Computed values

[Ta(C2O4)3(H2O)2]⁻ dissolved in water, dodecahedral, singlet, ligand bound by 6 carboxyl O; ligand, in any protonation state: oxalate | ωB97M-V/SMD//B3LYP-D4 with no outer waters | HOMO energy: -10.353 eV | orbital energy of the possibly diffuse LUMO: -0.750 eV | ΔE_solv (continuum model): -374.9 kJ/mol | total dipole moment (COM origin): 21.37 D